Simulation summary

Q: What does r²SCAN+SOC give for Sc substituting for Ta in TaTe4 (C2/c) (1 in 6) (remark: doubtful: it includes the strain energy of another functional's geometry)?
A: The substitution energy is -2.2 eV.

Q: What does r²SCAN+D3(BJ) give for bismuth on the selenium site (BiSe) (site 1 of 2) in BeZnSe2 (Pna2_1) (1/16 substitution) (remark: doubtful: it includes the strain energy of another functional's geometry)?
A: The substitution energy is 3.8 eV.

Q: What does DFT-HSE06 give for tin on the magnesium site (SnMg) (next to 1 Mg, 3 Ru and 12 Zn) in Mg3RuZn8 (P3m1) (1/9 substitution)?
A: The substitution energy is 1.1 eV.

Q: What does r²SCAN+rVV10 give for selenium on the sulfur site (SeS) in BeCd3S4 (P-43m) (1/16 substitution) (remark: doubtful: it includes the strain energy of another functional's geometry)?
A: The substitution energy is 0.4 eV.

Q: What does PET-MAD-S 1.6 (machine-learned potential) give for Ca substituting for Mg (site 2 of 2) in clinopyroxene MgGeO3 (C2/c) (1 in 8)?
A: The substitution energy is -0.6 eV.

Task: estimate the DFT-r2SCAN result for silver on the manganese site (Ag_Mn) in MnBiVO5 (P1) (1/4 substitution).
Answer: substitution energy 3.4 eV

Q: What does DFT-HSE06 give for cobalt on the rhodium site (CoRh) (12-fold site) in LaSc2Rh9 (C2/m) (1/27 substitution) (remark: doubtful: it includes the strain energy of another functional's geometry)?
A: The substitution energy is 0.0 eV.

Task: estimate the GAM result for germanium on the phosphorus site (GeP) in wurtzite-derived Zn2PN3 (1/6 substitution) (remark: doubtful: it includes the strain energy of another functional's geometry).
Answer: substitution energy 3.1 eV

Q: What does DFT-r2SCAN give for Ti substituting for Cu in delafossite CuInO2 (R-3m) (1 in 7)?
A: The substitution energy is -0.6 eV.

Task: estimate the AM05 result for cadmium on the aluminum site (CdAl) in WAl12 (Im-3) (1/24 substitution) (remark: doubtful: it includes the strain energy of another functional's geometry).
Answer: substitution energy 0.8 eV

Task: estimate the DFT-r2SCAN result for hafnium on the niobium site (HfNb) in NbRhCu4 (F-43m) (1/4 substitution).
Answer: substitution energy -1.1 eV

Q: What does DFT-HSE06 give for bismuth on the selenium site (BiSe) (site 7 of 7) in Mg3Zn4Se7 (R3m) (1/21 substitution)?
A: The substitution energy is 4.0 eV.